DFT results

melt-quenched amorphous InGaZnO<sub>4</sub> (quench rate 270 K/ps), Ga atom (neighbours O at 1.80, 1.82 and 1.91 Å; H at 1.63 Å; nearest metal Zn at 3.13 Å; 1.63 Å from the defect) at an O vacancy holding two H (charge 0; as two H on metals; the missing O was bonded to 2 Ga and 1 Zn; nearest metals Zn at 1.8 Å, Ga at 2.0 Å, Ga at 2.2 Å, In at 3.6 Å and Zn at 3.7 Å); LAK ΔSCF on r²SCAN geometries (remark: not checked against measurements; a learned potential made the glass; includes a lasting rearrangement of the glass); core-level Ga 2p binding-energy shift (relative to its element's mean in the defect-free film): 0.03 eV